DFT results

Formula, Case, Theory, Remark, min E_seg vs. substitutional solute in bulk Ir (E_seg < 0: segregation favored) [eV]
Sn in the symmetric tilt Σ3(111)/[1-10] GB of fcc Ir, one segregated atom for every 0.77 nm² of boundary, RPBE, the same calculation in r2SCAN missed its lab check, -0.10